Relaxed structures from a DFT study of Se on Ge's site at the Lomer edge dislocation in Ge (Fd-3m)

They can include metastable forms and reference structures, such as a clean host or a free molecule. Learned potentials proposed many of the starting structures, and made any amorphous part.

The defect in the dipole's cell (Ge559Se), relaxed in r2SCAN:
560
Lattice="19.962 -20.1924 -2.0262 19.9653 20.1924 1.9898 0 0 16.0607" pbc="T T T"
Ge 32.695 -6.303 -0.052
Ge 33.479 -0.532 -0.051
Ge 20.062 -18.028 -0.015
Ge 22.163 -16.587 -0.019
Ge 18.192 -16.531 -0.008
Ge 20.487 -12.27 -0.018
Ge 24.495 -12.273 -0.023
Ge 16.582 -12.216 -0.014
Ge 12.655 -12.093 -0.012
Ge 26.561 -10.852 -0.023
Ge 10.644 -10.768 -0.01
Ge 14.658 -10.769 -0.013
Ge 18.554 -10.797 -0.015
Ge 22.493 -10.821 -0.021
Ge 8.649 -6.776 -0.008
Ge 12.638 -6.775 -0.011
Ge 16.508 -6.614 -0.013
Ge 20.375 -6.497 -0.018
Ge 24.395 -6.461 -0.019
Ge 28.496 -6.335 -0.034
Ge 10.643 -5.475 -0.01
Ge 6.787 -5.267 -0.008
Ge 14.5 -5.267 -0.012
Ge 18.339 -5.058 -0.017
Ge 22.307 -5.034 -0.02
Ge 26.346 -4.952 -0.024
Ge 30.57 -4.87 0.024
Ge 34.859 -4.93 -0.049
Ge 9.4 -1.312 -0.009
Ge 11.89 -1.312 -0.01
Ge 5.649 -0.819 -0.003
Ge 15.641 -0.819 -0.015
Ge 1.629 -0.74 0
Ge 19.664 -0.742 -0.016
Ge 23.694 -0.686 -0.015
Ge 37.53 -0.677 -0.033
Ge 27.774 -0.538 -0.017
Ge 30.609 -3.2 1.949
Ge 19.694 -19.44 1.99
Ge 22.338 -15.154 1.989
Ge 18.366 -15.121 1.997
Ge 20.4 -13.691 1.993
Ge 24.426 -13.737 1.986
Ge 16.515 -13.586 1.994
Ge 10.643 -9.432 1.998
Ge 14.656 -9.43 1.995
Ge 18.55 -9.404 1.993
Ge 22.489 -9.371 1.988
Ge 26.556 -9.347 1.984
Ge 30.607 -9.322 1.974
Ge 8.632 -8.107 2
Ge 12.653 -8.106 1.996
Ge 16.579 -7.984 1.994
Ge 20.476 -7.923 1.99
Ge 24.485 -7.923 1.988
Ge 28.566 -7.829 1.986
Ge 10.644 -4.174 1.998
Ge 6.874 -3.906 2
Ge 14.416 -3.906 1.996
Ge 18.16 -3.641 1.99
Ge 22.135 -3.6 1.988
Ge 26.243 -3.491 1.985
Ge 34.972 -3.488 1.973
Ge 8.873 -2.598 1.998
Ge 12.416 -2.6 1.998
Ge 5.2 -2.218 2.003
Ge 16.089 -2.217 1.992
Ge 20.033 -2.151 1.99
Ge 24.046 -2.107 1.988
Ge 37.17 -2.102 1.969
Ge 28.207 -1.962 1.976
Ge 33.018 -1.945 1.952
Ge 8.28 1.974 2.002
Ge 13.012 1.974 1.995
Ge 4.116 2.117 2.007
Ge 17.177 2.117 1.992
Ge 21.195 2.163 1.99
Ge 25.137 2.233 1.995
Ge 36.097 2.242 1.986
Ge 28.841 2.579 1.967
Ge 32.386 2.583 1.967
Ge 10.645 3.244 1.999
Ge 6.31 3.5 2.002
Ge 14.98 3.5 1.996
Ge 19.092 3.606 1.992
Ge 23.07 3.652 1.993
Ge 26.839 3.893 1.977
Ge 34.387 3.896 1.976
Ge 30.612 4.159 1.973
Ge 8.619 7.83 2
Ge 12.672 7.832 1.997
Ge 16.756 7.923 1.995
Ge 20.767 7.922 1.989
Ge 24.671 7.976 1.983
Ge 28.598 8.099 1.981
Ge 10.644 9.338 2
Ge 14.687 9.346 1.997
Ge 18.758 9.373 1.992
Ge 22.699 9.397 1.985
Ge 26.595 9.423 1.983
Ge 24.743 13.58 1.985
Ge 16.846 13.742 1.994
Ge 20.874 13.698 1.991
Ge 22.911 15.135 1.986
Ge 18.941 15.163 1.988
Ge 20.054 -18.033 3.997
Ge 22.157 -16.589 3.994
Ge 18.177 -16.546 3.997
Ge 20.491 -12.265 3.998
Ge 24.498 -12.269 3.993
Ge 16.58 -12.216 4.001
Ge 12.653 -12.097 4.004
Ge 10.643 -10.769 4.005
Ge 14.655 -10.771 4.002
Ge 18.553 -10.797 4
Ge 22.496 -10.818 3.996
Ge 26.565 -10.845 3.992
Ge 8.648 -6.776 4.007
Ge 12.639 -6.774 4.003
Ge 16.513 -6.612 4.002
Ge 20.385 -6.494 3.996
Ge 24.416 -6.452 3.992
Ge 28.552 -6.297 3.984
Ge 32.664 -6.293 3.981
Ge 10.643 -5.475 4.005
Ge 6.785 -5.267 4.007
Ge 14.503 -5.267 4.003
Ge 18.347 -5.058 3.998
Ge 22.323 -5.034 3.995
Ge 26.387 -4.955 3.991
Ge 34.828 -4.949 3.981
Ge 30.608 -4.763 3.965
Ge 9.399 -1.311 4.006
Ge 11.89 -1.312 4.005
Ge 5.642 -0.821 4.011
Ge 15.647 -0.82 4
Ge 1.615 -0.744 4.013
Ge 19.676 -0.744 3.998
Ge 23.715 -0.69 3.996
Ge 37.505 -0.688 3.98
Ge 27.821 -0.551 3.991
Ge 33.402 -0.55 3.979
Ge 7.869 0.557 4.009
Ge 13.42 0.558 4.002
Ge 3.769 0.697 4.013
Ge 17.52 0.699 3.998
Ge 21.559 0.752 3.996
Ge 25.59 0.826 3.993
Ge 35.633 0.832 3.98
Ge 29.366 1.306 3.985
Ge 31.86 1.309 3.984
Ge 10.646 4.781 4.007
Ge 6.439 4.962 4.01
Ge 14.853 4.963 4.003
Ge 18.917 5.04 3.999
Ge 22.893 5.066 3.999
Ge 26.751 5.257 3.986
Ge 34.469 5.261 3.982
Ge 30.61 5.463 3.982
Ge 8.595 6.313 4.009
Ge 12.695 6.314 4.006
Ge 16.826 6.458 4.003
Ge 20.857 6.499 3.999
Ge 24.74 6.604 3.99
Ge 28.615 6.766 3.987
Ge 32.604 6.767 3.984
Ge 18.761 10.825 4
Ge 22.702 10.79 3.994
Ge 26.596 10.761 3.992
Ge 14.69 10.857 4
Ge 24.673 12.209 3.992
Ge 16.763 12.277 4
Ge 20.774 12.27 3.997
Ge 12.674 12.382 3.999
Ge 19.118 16.596 3.998
Ge 23.094 16.552 3.995
Ge 21.22 18.041 3.995
Ge 19.693 -19.44 6.004
Ge 22.337 -15.154 6
Ge 18.364 -15.123 5.999
Ge 20.398 -13.694 6
Ge 24.426 -13.737 5.998
Ge 16.514 -13.587 6.009
Ge 10.644 -9.432 6.013
Ge 14.657 -9.429 6.009
Ge 18.553 -9.402 6.007
Ge 22.495 -9.367 6.002
Ge 26.567 -9.337 5.997
Ge 30.609 -9.322 5.995
Ge 8.632 -8.106 6.014
Ge 12.654 -8.105 6.011
Ge 16.581 -7.983 6.008
Ge 20.48 -7.921 6.004
Ge 24.494 -7.917 6
Ge 28.581 -7.815 5.996
Ge 10.644 -4.174 6.013
Ge 6.872 -3.905 6.015
Ge 14.417 -3.906 6.011
Ge 18.165 -3.641 6.005
Ge 22.144 -3.599 6.002
Ge 26.258 -3.492 5.998
Ge 34.96 -3.49 5.991
Ge 30.611 -3.226 5.994
Ge 8.873 -2.598 6.013
Ge 12.416 -2.6 6.012
Ge 5.196 -2.219 6.018
Ge 16.092 -2.218 6.007
Ge 20.039 -2.153 6.005
Ge 24.058 -2.11 6.002
Ge 37.158 -2.106 5.987
Ge 28.228 -1.967 5.998
Ge 32.992 -1.962 5.991
Ge 8.278 1.974 6.017
Ge 13.013 1.974 6.01
Ge 4.112 2.115 6.021
Ge 17.179 2.117 6.006
Ge 21.2 2.159 6.003
Ge 25.151 2.223 6
Ge 36.069 2.226 5.989
Ge 28.838 2.593 5.995
Ge 32.383 2.595 5.995
Ge 10.645 3.244 6.014
Ge 6.308 3.499 6.017
Ge 14.982 3.5 6.01
Ge 19.095 3.605 6.006
Ge 23.077 3.645 6.003
Ge 26.836 3.9 5.997
Ge 34.383 3.903 5.993
Ge 30.609 4.168 5.995
Ge 8.621 7.836 6.014
Ge 12.671 7.837 6.011
Ge 16.753 7.928 6.009
Ge 20.764 7.926 6.004
Ge 24.673 7.973 6
Ge 28.599 8.094 5.997
Ge 10.646 9.348 6.012
Ge 14.684 9.354 6.01
Ge 18.756 9.375 6.007
Ge 22.701 9.395 6.001
Ge 26.597 9.42 5.998
Ge 24.74 13.581 5.999
Ge 16.837 13.744 6.008
Ge 20.867 13.7 6.004
Ge 22.905 15.134 6.002
Ge 18.929 15.161 6.004
Ge 20.061 -18.028 8.008
Ge 22.162 -16.587 8.007
Ge 18.19 -16.533 8.004
Ge 20.487 -12.271 8.01
Ge 24.497 -12.271 8.004
Ge 16.582 -12.216 8.016
Ge 12.655 -12.093 8.018
Ge 10.643 -10.768 8.02
Ge 14.657 -10.77 8.016
Ge 18.553 -10.798 8.013
Ge 22.493 -10.822 8.006
Ge 26.564 -10.847 8.002
Ge 8.648 -6.776 8.022
Ge 12.639 -6.774 8.018
Ge 16.513 -6.612 8.016
Ge 20.385 -6.494 8.011
Ge 24.417 -6.451 8.006
Ge 28.552 -6.297 8.008
Ge 32.664 -6.293 8.006
Ge 10.643 -5.475 8.02
Ge 6.785 -5.267 8.022
Ge 14.503 -5.267 8.018
Ge 18.346 -5.058 8.013
Ge 22.323 -5.034 8.01
Ge 26.387 -4.954 8.006
Ge 34.828 -4.949 8.001
Ge 30.608 -4.763 8.024
Ge 9.399 -1.312 8.021
Ge 11.89 -1.312 8.02
Ge 5.642 -0.821 8.026
Ge 15.646 -0.82 8.014
Ge 1.614 -0.744 8.028
Ge 19.675 -0.744 8.012
Ge 23.714 -0.69 8.008
Ge 37.504 -0.688 7.994
Ge 27.821 -0.551 8.006
Ge 33.402 -0.55 8.003
Ge 7.869 0.557 8.024
Ge 13.42 0.557 8.016
Ge 3.768 0.697 8.027
Ge 17.52 0.698 8.012
Ge 21.558 0.751 8.01
Ge 25.589 0.826 8.008
Ge 35.632 0.832 7.997
Ge 29.365 1.306 8.005
Ge 31.86 1.308 8.005
Ge 10.646 4.782 8.02
Ge 6.44 4.963 8.023
Ge 14.852 4.965 8.017
Ge 18.916 5.04 8.012
Ge 22.892 5.066 8.006
Ge 26.752 5.256 8.009
Ge 34.469 5.26 8.003
Ge 30.609 5.462 8.008
Ge 8.596 6.316 8.021
Ge 12.694 6.317 8.019
Ge 16.825 6.459 8.016
Ge 20.856 6.499 8.009
Ge 24.74 6.603 8.008
Ge 28.615 6.765 8.006
Ge 32.603 6.766 8.002
Ge 18.758 10.826 8.015
Ge 22.7 10.791 8.008
Ge 26.595 10.762 8.005
Ge 14.686 10.859 8.018
Ge 24.672 12.209 8.006
Ge 16.759 12.279 8.017
Ge 20.771 12.272 8.011
Ge 12.671 12.38 8.02
Ge 19.11 16.595 8.013
Ge 23.089 16.552 8.01
Ge 21.214 18.04 8.01
Ge 19.711 -19.435 10.016
Ge 22.337 -15.155 10.016
Ge 18.363 -15.127 10.02
Ge 20.397 -13.695 10.018
Ge 24.425 -13.738 10.012
Ge 16.516 -13.586 10.024
Ge 10.644 -9.432 10.027
Ge 14.656 -9.43 10.024
Ge 18.551 -9.404 10.021
Ge 22.488 -9.373 10.013
Ge 26.555 -9.348 10.009
Ge 30.607 -9.322 10.015
Ge 8.632 -8.107 10.029
Ge 12.653 -8.106 10.025
Ge 16.579 -7.984 10.023
Ge 20.476 -7.923 10.017
Ge 24.484 -7.924 10.01
Ge 28.565 -7.83 10.005
Ge 10.644 -4.174 10.028
Ge 6.874 -3.906 10.029
Ge 14.416 -3.906 10.025
Ge 18.16 -3.641 10.02
Ge 22.135 -3.6 10.016
Ge 26.242 -3.491 10.011
Ge 34.972 -3.488 10.009
Ge 30.608 -3.199 10.039
Ge 8.873 -2.598 10.028
Ge 12.416 -2.601 10.027
Ge 5.199 -2.218 10.033
Ge 16.089 -2.217 10.022
Ge 20.032 -2.152 10.02
Ge 24.045 -2.107 10.017
Ge 37.169 -2.102 10.004
Ge 28.206 -1.961 10.021
Ge 33.018 -1.946 10.03
Ge 8.28 1.974 10.03
Ge 13.012 1.974 10.024
Ge 4.116 2.117 10.034
Ge 17.176 2.117 10.019
Ge 21.195 2.162 10.015
Ge 25.135 2.233 10.006
Ge 36.096 2.241 9.993
Ge 28.841 2.578 10.024
Ge 32.385 2.583 10.022
Ge 10.645 3.244 10.027
Ge 6.31 3.5 10.03
Ge 14.98 3.5 10.023
Ge 19.092 3.605 10.02
Ge 23.069 3.652 10.012
Ge 26.839 3.892 10.016
Ge 34.387 3.896 10.009
Ge 30.611 4.159 10.017
Ge 8.621 7.835 10.03
Ge 12.671 7.837 10.027
Ge 16.753 7.927 10.023
Ge 20.766 7.922 10.018
Ge 24.671 7.975 10.014
Ge 28.598 8.098 10.012
Ge 10.645 9.347 10.029
Ge 14.684 9.354 10.026
Ge 18.757 9.373 10.021
Ge 22.699 9.396 10.015
Ge 26.595 9.422 10.013
Ge 24.74 13.581 10.013
Ge 16.836 13.744 10.025
Ge 20.867 13.7 10.019
Ge 22.905 15.134 10.017
Ge 18.929 15.161 10.021
Ge 20.061 -18.029 12.027
Ge 22.162 -16.588 12.024
Ge 18.184 -16.541 12.028
Ge 20.487 -12.271 12.026
Ge 24.495 -12.273 12.02
Ge 16.582 -12.216 12.031
Ge 12.656 -12.094 12.034
Ge 26.561 -10.853 12.017
Ge 10.644 -10.768 12.035
Ge 14.658 -10.769 12.032
Ge 18.554 -10.797 12.029
Ge 22.493 -10.821 12.022
Ge 8.648 -6.776 12.037
Ge 12.638 -6.775 12.033
Ge 16.509 -6.614 12.03
Ge 20.375 -6.497 12.024
Ge 24.395 -6.463 12.017
Ge 28.496 -6.334 12.025
Ge 32.695 -6.304 12.039
Ge 10.643 -5.475 12.036
Ge 6.787 -5.266 12.038
Ge 14.5 -5.267 12.033
Ge 18.339 -5.058 12.028
Ge 22.306 -5.034 12.024
Ge 26.345 -4.953 12.02
Ge 30.569 -4.87 11.964
Ge 34.858 -4.93 12.031
Ge 9.401 -1.312 12.035
Ge 11.89 -1.312 12.035
Ge 5.649 -0.819 12.04
Ge 15.64 -0.819 12.029
Ge 1.629 -0.74 12.041
Ge 19.663 -0.742 12.026
Ge 23.693 -0.686 12.02
Ge 37.529 -0.677 12.006
Ge 27.771 -0.538 12.015
Ge 33.477 -0.533 12.033
Ge 7.873 0.558 12.038
Ge 13.417 0.558 12.031
Ge 3.778 0.699 12.041
Ge 17.513 0.7 12.027
Ge 21.546 0.754 12.023
Ge 25.562 0.84 12.012
Ge 35.667 0.855 11.994
Ge 29.371 1.281 12.033
Ge 31.875 1.282 12.03
Ge 10.646 4.78 12.035
Ge 6.439 4.962 12.038
Ge 14.853 4.962 12.031
Ge 18.917 5.039 12.027
Ge 22.895 5.062 12.024
Ge 26.75 5.258 12.02
Ge 34.471 5.26 12.015
Ge 30.611 5.47 12.018
Ge 8.594 6.312 12.035
Ge 12.695 6.314 12.033
Ge 16.826 6.457 12.03
Ge 20.858 6.496 12.027
Ge 24.739 6.604 12.022
Ge 28.613 6.768 12.019
Ge 32.607 6.769 12.015
Ge 18.761 10.824 12.029
Ge 22.701 10.79 12.022
Ge 26.595 10.762 12.02
Ge 14.69 10.857 12.036
Ge 24.672 12.21 12.021
Ge 16.763 12.277 12.032
Ge 20.774 12.271 12.025
Ge 12.674 12.381 12.04
Ge 19.118 16.596 12.029
Ge 23.093 16.552 12.025
Ge 21.22 18.042 12.026
Ge 19.71 -19.436 14.038
Ge 22.338 -15.155 14.032
Ge 18.363 -15.127 14.037
Ge 20.397 -13.695 14.034
Ge 24.425 -13.738 14.029
Ge 16.517 -13.586 14.039
Ge 10.643 -9.432 14.043
Ge 14.657 -9.429 14.04
Ge 18.551 -9.403 14.037
Ge 22.487 -9.372 14.031
Ge 26.549 -9.356 14.027
Ge 30.605 -9.338 14.025
Ge 8.632 -8.106 14.045
Ge 12.654 -8.105 14.041
Ge 16.579 -7.983 14.039
Ge 20.476 -7.922 14.034
Ge 24.484 -7.922 14.029
Ge 28.562 -7.851 14.026
Ge 10.645 -4.174 14.043
Ge 6.881 -3.906 14.045
Ge 14.41 -3.907 14.041
Ge 18.138 -3.641 14.036
Ge 22.078 -3.604 14.032
Ge 26.092 -3.507 14.029
Ge 35.101 -3.452 14.021
Se 30.46 -3.321 14.024
Ge 8.877 -2.598 14.043
Ge 12.414 -2.6 14.043
Ge 5.214 -2.217 14.048
Ge 16.077 -2.216 14.038
Ge 20 -2.151 14.035
Ge 23.963 -2.106 14.033
Ge 37.255 -2.099 14.017
Ge 27.969 -1.96 14.029
Ge 33.185 -1.946 14.021
Ge 8.281 1.974 14.046
Ge 13.012 1.974 14.04
Ge 17.177 2.117 14.036
Ge 21.197 2.161 14.033
Ge 25.144 2.226 14.031
Ge 36.086 2.231 14.02
Ge 28.844 2.59 14.025
Ge 32.384 2.595 14.025
Ge 10.645 3.244 14.043
Ge 6.31 3.499 14.046
Ge 14.981 3.5 14.04
Ge 19.093 3.605 14.036
Ge 23.074 3.647 14.033
Ge 26.837 3.895 14.027
Ge 34.389 3.898 14.023
Ge 30.612 4.169 14.025
Ge 8.619 7.829 14.044
Ge 12.672 7.831 14.041
Ge 16.756 7.923 14.038
Ge 20.767 7.922 14.034
Ge 24.671 7.976 14.029
Ge 28.598 8.098 14.027
Ge 10.644 9.337 14.041
Ge 14.687 9.346 14.039
Ge 18.757 9.373 14.037
Ge 22.699 9.397 14.031
Ge 26.595 9.422 14.028
Ge 24.743 13.58 14.028
Ge 16.846 13.742 14.038
Ge 20.873 13.698 14.033
Ge 22.911 15.135 14.033
Ge 18.94 15.163 14.038
Ge 4.117 2.116 14.05
Ge 13.417 0.558 16.048
Ge 17.514 0.7 16.045
Ge 21.546 0.754 16.043
Ge 25.564 0.839 16.049
Ge 35.668 0.856 16.045
Ge 29.371 1.282 16.018
Ge 31.875 1.282 16.02
Ge 14.853 4.962 16.048
Ge 18.917 5.039 16.044
Ge 22.895 5.062 16.041
Ge 26.751 5.259 16.034
Ge 34.472 5.26 16.031
Ge 30.611 5.47 16.032
Ge 12.695 6.313 16.05
Ge 16.826 6.457 16.047
Ge 20.858 6.496 16.042
Ge 24.739 6.605 16.036
Ge 28.613 6.768 16.035
Ge 32.608 6.768 16.031
Ge 14.698 10.846 16.048
Ge 18.762 10.823 16.045
Ge 22.701 10.791 16.038
Ge 26.595 10.762 16.036
Ge 24.672 12.211 16.037
Ge 16.764 12.277 16.047
Ge 20.773 12.273 16.041
Ge 19.176 16.596 16.044
Ge 23.117 16.553 16.04
Ge 21.256 18.044 16.041
Ge 7.873 0.558 16.055
Ge 3.777 0.699 16.06
Ge 10.646 4.779 16.051
Ge 6.439 4.961 16.055
Ge 8.594 6.312 16.052
Ge 12.678 12.351 16.05
